Calculated properties

wurtzite-type CoO(0001) surface with a bridging OH coverage of 5.7 nm⁻² (model of the native oxide of Co), Hf(NO3)4 adsorbed, lateral cell area: 1.40 nm² / transition-state theory on rev-vdW-DF2//r2SCAN+rVV10 (remark: not checked against measurements; includes a rearrangement of the surface; the adsorbed molecule has a nearly broken bond; this method nearly closes the oxide's gap) / E<sub>a</sub>(molecular desorption, 250 °C) in the Arrhenius rate law: 2.27 eV / decadic logarithm of the molecular desorption rate constant in s⁻¹ at 150 °C: -8.8 / decadic logarithm of the molecular desorption rate constant in s⁻¹ at 250 °C: -3.6 / decadic logarithm of the molecular desorption rate constant in s⁻¹ at 350 °C: -0.1 / decadic logarithm of the molecular desorption rate constant in s⁻¹ at 450 °C: 2.4
clean Ru(0001) surface, tetrakis(dimethylamido)hafnium adsorbed on a full inhibitor layer of 1,2-ethanedithiol (bound by ethanedithiol → C2H5S2* + ½ H2; 3.2 per nm²), less one molecule per cell,, lateral cell area: 1.57 nm² / transition-state theory on r2SCAN+rVV10 (remark: not checked against measurements; with estimated vibrations) / E<sub>a</sub>(molecular desorption, 250 °C) in the Arrhenius rate law: 1.02 eV / log10(A<sub>des</sub> / s⁻¹) for molecular desorption at 250 °C: 19.1 / decadic logarithm of the molecular desorption rate constant in s⁻¹ at 150 °C: 6.9 / decadic logarithm of the molecular desorption rate constant in s⁻¹ at 250 °C: 9.2 / decadic logarithm of the molecular desorption rate constant in s⁻¹ at 350 °C: 10.8
amorphous WO3 with 4.1 OH per nm² (a model of tungsten's native oxide), MoCl5 adsorbed on a full inhibitor layer of 3-hexyne (bound by hexyne + H* → C6H11*; 2.7 per nm²), less one molecule per cell,, 1.46 nm² cell / transition-state theory on rev-vdW-DF2//r2SCAN+rVV10 (remark: not checked against measurements; one patch of a glass that a learned potential made; with estimated vibrations) / decadic logarithm of the molecular desorption rate constant in s⁻¹ at 250 °C: 12.2
amorphous SiO<sub>2</sub> with 4.1 OH per 100 Å² of surface, HfCl4 adsorbed on a full inhibitor layer of octylphosphonic acid (bound by OctPO3H2 + OH* → PC8H18O3* + H2O; 4.1 per nm²), lateral cell area: 1.45 nm² / r2SCAN+rVV10 (remark: not checked against measurements; one patch of a glass that a learned potential made; the slab has a lower form) / adsorption energy for molecular (undissociated) adsorption, negative if favourable: -0.49 eV